MgO, pair made of Na incorporated on the Mg sublattice and B incorporated on the Mg sublattice (NaMg–BMg), charge -1, Cs symmetry, local vibrational mode: the 3rd highest of 3
functional: r²SCAN
remark: may lie within the host's longitudinal optical band
angular deviation from ⟨100⟩ of the motion of the boron atom in the defect: 4 °